First-principles data

orthorhombic Tl2VI2Br4 (Immm, #71) / r2SCAN+U+rVV10 / me*: 8.90 m₀
cubic Ti6Os7Al16 (Fm-3m, #225) / r²SCAN / unsigned on-site spin magnetic moment (Ti, w/ SOC): 0.37 μ_B
TbRhIn (P-62m) / r²SCAN / mean imaginary part of the interband dielectric function from 800 to 2500 nm: 45
monoclinic CsLa(NH2)4 (Cc, #9) / r²SCAN / nearest-neighbour N–H distance: 1.02 Å / nearest-neighbour La–N distance: 2.49 Å / nearest-neighbour Cs–N distance: 3.29 Å
trigonal RbLiTiI6 (P312, #149) / r2SCAN+rVV10 / mean Bader effective charge QB of Rb: 0.84 e / mean Bader effective charge QB of Li: 0.90 e / mean Bader effective charge QB of Ti: 1.76 e / mean Bader effective charge QB of I: -0.58 e
orthorhombic RbCuCl3 (Pbcn, #60) / HSE / calculated min. direct gap: 2.76 eV
C16H15NO2S (P-1) / r2SCAN+rVV10 / energy above the convex hull: 177 meV per atom / cohesive energy per atom: 5.04 eV/atom / mass per unit volume: 1.47 g/cm³
hexagonal BiSF (P63mc, #186) / r2SCAN with spin–orbit coupling / r2SCAN-calculated gap including spin-orbit effects: 1.39 eV
tetragonal TaCo4Al5 (P4/mmm, #123) / r²SCAN / mean Bader effective charge QB of Ta: -0.25 e / mean Bader effective charge QB of Co: -2.12 e / mean Bader effective charge QB of Al: 1.74 e
cubic Zn2Pt2O7 (Fd-3m, #227) / r²SCAN / ε2 at 3 eV excluding the intraband (Drude) term: 0.51 / ε2 at 5 eV excluding the intraband (Drude) term: 8.7
trigonal TlPbLaBr6 (P-31c, #163) / r2SCAN with spin–orbit coupling / VB spin splitting: 0.00 meV / valence-band spin-splitting constant: 0.00 eV Å / magnitude of the conduction-band spin splitting: 0.00 meV / conduction-band spin-splitting coefficient α: 0.00 eV Å
Sr4RhI3 (P2/c) / r2SCAN+rVV10 / nearest-neighbour Sr–Rh distance: 2.83 Å / nearest-neighbour Sr–I distance: 3.32 Å
tetragonal Sr5Al3F19 (I4/m, #87) / r2SCAN shifted to the HSE06 gap / zero-frequency electronic refractive index: 1.45 / optical permittivity ε_opt: 2.09 / n(589 nm): 1.45 / long-wavelength Δn: 0.008 / double refraction for 589 nm light: 0.008 / Abbe number (νd): 120
TlMnAuCl6 (C2) / HSE / calculated energy band gap: 1.59 eV
monoclinic CsBaF3 (C2/c, #15) / HSE / calculated min. direct gap: 7.59 eV / calculated energy gap including spin-orbit interaction: 7.50 eV
Na4ZnU3N8 (R-3m) / r²SCAN / ab-plane effective electron mass: 2.8 m₀ / electron effective mass along the c axis: 7.6 m₀
rhombohedral La2Rh3Pt (R-3m, #166) / r²SCAN / cell volume per atom: 19.0 A^3/atom
trigonal TlInRe2O8 (P-3m1, #164) / r²SCAN / energy above the convex hull: 143 meV per atom / cohesive energy per atom: 5.10 eV/atom / mass per unit volume: 5.02 g/cm³ / ΔEf with SOC: -1.544 eV/atom
Zr4GeN2S (P-6m2) / r²SCAN / 11 component of the elastic stiffness tensor in Voigt notation: 240 GPa / 12 component of the elastic stiffness tensor in Voigt notation: 132 GPa / 13 component of the elastic stiffness tensor in Voigt notation: 135 GPa / 33 component of the elastic stiffness tensor in Voigt notation: 278 GPa / 44 component of the elastic stiffness tensor in Voigt notation: 126 GPa
monoclinic Mn3Cr2O8 (C2/m, #12) / r2SCAN+U shifted to the HSE06 gap / lowest photon energy with direct absorption coefficient α_dir ≥ 1 μm⁻¹: 3.00 eV / calculated absorption onset relative to the band gap: 0.12 eV / lowest photon energy with direct absorption coefficient α_dir ≥ 10 μm⁻¹: 3.35 eV / absorption coefficient at 589 nm from direct transitions: 0.00 per μm / theoretical maximum power conversion efficiency of a 0.5 μm thick solar cell from direct absorption: 4.4 %
MgZn2F6 (P42/mnm) / r2SCAN shifted to the HSE06 gap / zero-frequency electronic refractive index: 1.46 / optical permittivity ε_opt: 2.12 / n(589 nm): 1.46 / long-wavelength Δn: 0.022 / double refraction for 589 nm light: 0.022 / Abbe number (νd): 100
tetragonal V2CoIr (P4/mmm, #123) / r²SCAN / DOS(EF) (with SOC): 1.03 per eV per atom / cohesion energy calculated with SO coupling: 5.39 eV/atom
C10H10ClCrNO3 (P-1) / r2SCAN+rVV10 / conduction-band effective mass at 2° to the b direction: 26 m₀
tetragonal Y3ZrZn4 (P4/mmm, #123) / r²SCAN / per-atom electron population of the occupied Y(4d) states: 2.5 / centre of gravity of the occupied Y 4d states with respect to the Fermi energy: -1.75 eV / per-atom electron population of the occupied Zr(4d) states: 3.5 / centre of gravity of the occupied Zr 4d states with respect to the Fermi energy: -1.60 eV / per-atom electron population of the occupied Zn(3d) states: 9.9 / centre of gravity of the occupied Zn 3d states with respect to the Fermi energy: -7.20 eV
Ca4Mg3Cu2 (C2/m) / r²SCAN / mean Ca Bader volume: 20.0 Å3 / mean Mg Bader volume: 34.7 Å3 / mean Cu Bader volume: 34.5 Å3
rhombohedral Na2LiUCl6 (R3, #146) / r2SCAN+U / formation energy: -2.12 eV/atom
monoclinic RbCuF4 (P21/c, #14) / r²SCAN / electron effective mass along a: 0.95 m₀ / electron effective mass along the b axis: 3.0 m₀ / electron effective mass along the c axis: 3.1 m₀
monoclinic PtGeO4 (C2/m, #12) / r2SCAN+rVV10 / nearest-neighbour Ge–O distance: 1.90 Å / nearest-neighbour Pt–O distance: 2.01 Å
cubic CeAgCd2 (Fm-3m, #225) / r²SCAN / electronic DOS at the Fermi energy: 0.46 per eV per atom
cubic Ge3P4 (P-43m, #215) / r²SCAN / calculated energy band gap: 0.40 eV
SrPt2Sb2 (I4/mmm) / r²SCAN / ε2 at 0.5 eV excluding the intraband (Drude) term: 41 / ε2 at 0.75 eV excluding the intraband (Drude) term: 16 / ε2 at 1 eV excluding the intraband (Drude) term: 9.4 / ε2 at 1.25 eV excluding the intraband (Drude) term: 8.4 / ε2 at 1.5 eV excluding the intraband (Drude) term: 12 / ε2 at 2 eV excluding the intraband (Drude) term: 19
triclinic C2H9CoNO7P2 (P-1, #2) / HSE / calculated min. direct gap: 4.98 eV